DFT results

formula; space group; functional; ω_p [eV]; RMS Fermi velocity [×10⁵ m/s]; λ × ρ_0 [×10⁻¹⁶ Ω m²]; ħω_p,min [eV]; ħω_p (max) [eV]; product of resistivity and electron mean free path along the most favourable axis [×10⁻¹⁶ Ω m²]
Ba3Ga2NbO9; P-3m1; DFT-r2SCAN; 1.27; 2.00; 64.3; 0.38; 1.53; 44.6
CrMnP2; P21/m; DFT-r2SCAN; 2.39; 2.74; 25.4; 1.92; 2.65; 20.9
Sr2PtAgSn2; Pmc21; DFT-r2SCAN; 3.22; 4.61; 24.0; 2.56; 3.95; 15.8
BaAg2In5; Immm; DFT-r2SCAN; 4.81; 8.40; 18.6; 4.24; 5.40; 14.8
Ti3VC3; Cmcm; DFT-r2SCAN; 2.45; 3.13; 27.6; 2.03; 2.80; 20.8
Ti2NiRh2; Cmc21; DFT-r2SCAN; 2.00; 2.03; 27.1; 1.76; 2.24; 21.2
LuCoGa5; P4/mmm; DFT-r2SCAN; 4.88; 7.66; 16.4; 3.75; 5.35; 13.7
Sr5CaMg; P4/mmm; DFT-r2SCAN; 1.53; 2.49; 60.1; 0.85; 1.77; 45.8